Computed values

Compound  Symmetry  Method  Shear modulus [GPa]  Young's modulus [GPa]  experiment
In5Se8  No. 216  r2SCAN+rVV10  9  26  -
YScS3  No. 62  r²SCAN  39  100  -
LiTi4N4  I4/m  r²SCAN  134  325  -
AgScSeS  No. 156  r²SCAN  19  52  -
La3ZnO  No. 63  r²SCAN  25  66  -
Ga2Se5  No. 87  r2SCAN+rVV10  27  62  -
NaBiO2  C2/c  r²SCAN  25  63  -
C54-TiSi2  -  r²SCAN  123  290  shear modulus = 115 GPa, Young's modulus = 270 GPa (orthorhombic)